Computed values

Compound  System  Method  Remark  Q_Bader of Co (ground state) [e]  Bader charge on core-ionised Co, counting the hole's positive charge [e]  Ground-state spin moment on the cobalt atom [μB]  m_spin at the Co site (core hole present) [μB]  Range (max − min) of Co 2p3/2 shifts over like atoms in the initial-state approximation [eV]
bare Co(0001)  surface Co atom (bonded to 9 Co, and to O of the adsorbate; 0.1 Å above the adsorbate-free surface's top heavy atom; one of 5 alike) beside the adsorbed product of the step MoO2Cl2 → MoOCl2* + O*, coverage 1.19 per nm²  r2SCAN on r2SCAN+rVV10 geometries  the product may have lower forms  0.26  0.10  1.88  0.56  0.22